DFT results

Q: What does r²SCAN give for Tl2PdO2 (Cmc21)?
A: The minimum optical phonon frequency ω_min at the Γ point (imaginary modes negative) is 10.91 cm⁻¹.

Q: What does PBEsol give for Mg5S3Se2 (Cm, monoclinic) (-1.2% biaxial strain in the (001) plane)?
A: The minimum optical phonon frequency ω_min at the Γ point (imaginary modes negative) is 59.24 cm⁻¹, the relative permittivity ε_r (electronic contribution, averaged over directions) is 4.415 and the zero-frequency electronic refractive index (directional average) is 2.101.

Task: estimate the PBEsol result for HfTaPt10 (C2/m, monoclinic).
Answer: minimum optical phonon frequency ω_min at the Γ point (imaginary modes negative) 73.92 cm⁻¹

Task: estimate the r²SCAN result for BaPt (P6_3/mmc, hexagonal).
Answer: minimum optical phonon frequency ω_min at the Γ point (imaginary modes negative) 53.79 cm⁻¹